At the optB88-vdW//rev-vdW-DF2 level, the step in which adsorbed RuCl4 and adsorbed AlH3 react to give adsorbed AlH3Cl and adsorbed RuCl3 on Al/Ru-terminated RuAl(110) (remark: the same calculation in rev-vdW-DF2 missed its lab check; only an estimate, as no saddle converged; further bonds break past the saddle) shows a ΔE‡ from the separately adsorbed reactants of 0.98 eV.